DFT results

PdNi₂Ga in No. 123 by GGA-PBEsol => volume per atom 12.2 Å³ per atom